Formula, Symmetry, Case, Theory, Remark, Formation energy [eV]
SnGe, P-3m1, "neutral Sn vacancy (next to 4 Ge), 32-atom cell, Ge-rich", DFT (LDA), doubtful: it includes the strain energy of another functional's geometry, 2.78
MoSi4C5, P3m1, "neutral Mo vacancy, 40-atom cell, from the pure elements", LAK, doubtful: it includes the strain energy of another functional's geometry, 1.91
ordered Sn0.5Ge0.5O2, "Cmmm, No. 65", "neutral Ge antisite on the Sn site (Ge_Sn), 24-atom cell, from the pure elements", DFT-r2SCAN, -, 0.31
iridium nickel silicide IrNiSi2, "Pmm2, No. 25", "neutral Ni antisite on the Si site (Ni_Si) (next to 2 Ir, 4 Ni and 6 Si), 32-atom cell, from the pure elements", PET-OMat-S (machine-learned potential), -, 0.91